Simulation summary

RPBE predicts that Ag diffusion in the Σ9 symmetric tilt grain boundary of fcc Au with (221) boundary plane and [1-10] tilt axis (remark: the same calculation in r2SCAN missed its lab check) has a substitutional Ag energy relative to the most stable Ag site there of 0.00 eV, a relative energy of the substitutional Ag–vacancy pair on Au sites, referenced to the most stable Ag state there of 0.25 eV and an energy penalty for Ag as an interstitial or interstitialcy relative to its most stable state there of 0.72 eV.